First-principles data

1. C40 TiSi₂ (space group P6₂22), Al at infinite dilution: r2SCAN meta-GGA heat of solution of Al 0.53 eV, heat of solution of Al at saturation 0.86 eV, change of volume by one atom of Al 3.8 Å³
2. La₃YO₆ (space group Ia-3): HSE06 hybrid DFT calculated least direct gap 4.80 eV, calculated band gap with spin-orbit coupling 4.54 eV, density 5.75 g/cm³, energy above competing phases 21 meV/atom
3. double perovskite Sr₂YSbO₆: HSE06 hybrid DFT calculated band gap 5.78 eV
4. Nb₂AlB₆ (space group P6/mmm): r²SCAN+rVV10 energy of formation -0.53 eV/atom
5. TiTa₂C₂ (space group C2/c), interstitial fluorine atom: DFT (PBEsol) binding energy of one added F atom 2.35 eV, volume that one added F atom takes up 4.6 Å³, change of the cell's net moment with one F atom added 0.00 μB
6. NiCuSb2 (space group P-3m1): r2SCAN meta-GGA mean energy of a set of vacancies 0.83 eV
7. Pd₁₅P₂ (space group R-3): r²SCAN+rVV10 shear modulus 30 GPa, Young's modulus 85 GPa
8. hexagonal Rb₂MnF₆: r²SCAN+U shear modulus 13 GPa, Young's modulus 32 GPa
9. HgAl₂Te₄ (space group I-4): r²SCAN+rVV10 shear modulus 18 GPa, Young's modulus 47 GPa
10. La₂Pt₃Si (space group Pmm2): r²SCAN+rVV10 calculated band gap 0.00 eV
11. dolomite-type MgSn(BO₃)₂: r2SCAN meta-GGA depth of the self-trapped hole's level 1.92 eV, hole self-trapping energy 0.70 eV
12. perovskite InCrO₃: r²SCAN+rVV10 energy of formation -2.17 eV/atom